DFT results

elementary step CH3C(CH)CC(CH2)CH3* + O* → CH3C(CH)CC(CH)CH3* + OH* on Ru(10-11) / RPBE//rev-vdW-DF2 (remark: not checked against measurements) / reaction energy (each species adsorbed separately): 0.19 eV
CHC* dissociation into CH* and C* on Mo(321) / rev-vdW-DF2 (remark: not checked against measurements) / reaction energy (each species adsorbed separately): 0.28 eV